{"formula": "freestanding HfO₂ membrane with (112) faces and 8 cation layers, derived from the tetragonal P42/nmc polymorph", "case": "Miller indices based on a 3.6 × 3.6 × 5.2 Å unit cell, replacement of 3 O with 2 N, 1 such per 36 Å² cell on each surface", "xc": "r²SCAN+rVV10", "remark": "not checked against measurements; the film left that phase as it relaxed, and what it became depends on the search", "area-normalized excess energy ΔE/2A (average of both faces, relative to the crystal and free NH₃ and H₂O at 0 K) [J/m2]": 3.804, "formation energy relative to bulk monoclinic P21/c and gas-phase NH₃ and H₂O at 0 K [meV per cation]": 1207.0, "reaction energy per 3 O replaced by 2 N in the bare film, consuming NH₃ and releasing H₂O (negative if favorable) [eV]": 3.896, "absolute difference in E_vac between the top and bottom surfaces [eV]": 0.03}
{"formula": "Pca2_1 Hf₀.₅Zr₀.₅O₂ (001) slab in vacuum (6 cation layers)", "case": "polar axis c, Hf and Zr in alternate planes, at +3% biaxial strain, bare, faces named by its polarization as cut", "xc": "r²SCAN on r²SCAN+rVV10 geometries", "remark": "not checked against measurements; the film left that phase as it relaxed, and what it became depends on the search", "surface excess energy per unit area, averaged over both sides and referenced to the equally strained crystal [J/m2]": 1.403, "energy relative to the unstrained bulk monoclinic (P21/c) phase [meV per cation]": 531.1, "vacuum level on the side the polarization points toward minus that on the opposite side [eV]": 0.00}
{"formula": "a free-standing (101) film of 3 cation layers cut from non-polar orthorhombic (Pbcn) ZrO2", "case": "indexed on a 5.0 × 5.6 × 5.2 Å cell, bare", "xc": "one-shot HSE06 on r²SCAN+rVV10 orbitals and geometries", "remark": "not checked against measurements; the Pbcn crystal isn't quite a minimum; the film left that phase as it relaxed, and what it became depends on the search", "surface excess energy per unit area relative to the parent crystal, averaged over both sides [J/m2]": 1.134, "relative energy with the bulk monoclinic (P21/c) phase set to zero [meV per cation]": 1065.3}
{"formula": "a free-standing (-201) film of 2 cation layers cut from β (C2/m) Ga2O3", "case": "indexed on a 12.2 × 3.0 × 5.8 Å cell, bare", "xc": "r²SCAN on r²SCAN+rVV10 geometries", "remark": "not checked against measurements; the film left that phase as it relaxed, and what it became depends on the search", "surface excess energy per unit area relative to the parent crystal, averaged over both sides [J/m2]": 0.847, "energy relative to the bulk β (C2/m) phase [meV per cation]": 592.4, "absolute difference in E_vac between the top and bottom surfaces [eV]": 1.28}
{"formula": "a free-standing (0001) film of 5 cation layers cut from wurtzite (P63mc) GaN", "case": "bare", "xc": "r²SCAN on r²SCAN+rVV10 geometries", "remark": "not checked against measurements; unsure, as the film's gap is nearly or fully closed in r2SCAN+rVV10; includes the effect of the field from its faces' net charge; it may have no barrier to the lower form; only metastable", "surface excess energy per unit area relative to the parent crystal, averaged over both sides [J/m2]": 3.241, "total energy with respect to the bulk wurtzite structure (space group P63mc) [meV per cation]": 710.8}
{"formula": "substrate-free film of 6 cation layers cut parallel to (0001) from a wurtzite-type AlN crystal (P63mc)", "case": "2×2 surface unit cell, area 33 Å², 2 F⁻ added to the positively charged face and an equal number of H⁺ to the negatively charged face", "xc": "r²SCAN+rVV10", "remark": "not checked against measurements; includes the effect of the field from its faces' net charge", "slab energy in excess of the bulk crystal and free HF at 0 K, divided by the total area of both surfaces [J/m2]": 0.943, "energy relative to bulk wurtzite (P63mc) and isolated HF at 0 K [meV per cation]": 163.5, "E(products) − E(reactants) per pair of charges put on the faces when the bare slab takes up HF [eV]": -6.363}